We ran r2SCAN meta-GGA on a (001)-oriented SrIrIn4 surface in Pmma, no. 51 (outermost layer Sr, subsurface 2 In) and found that its work function Φ is 3.13 eV.